DFT results

## TlAlSe₂ in I4/mcm
HSE06 results
calculated direct band gap: 1.13 eV
density ρ: 6.03 g cm⁻³
energy above the convex hull of competing phases: 17 meV per atom

## CsKSi₂H₆ in R3̄m
HSE06 results
calculated direct band gap: 3.36 eV